Calculated properties

| crystal | space group | system | method | long-wave refractive index by independent particles | long-wave birefringence by independent particles |
|---|---|---|---|---|---|
| ordered ZnSe<sub>0.75</sub>S<sub>0.25</sub> | P-43m | gap: G0W0, wavelength: 589, thickness: 500 | r2SCAN with independent particles and G0W0's gap, at long wavelengths | 2.37 | 0.000 |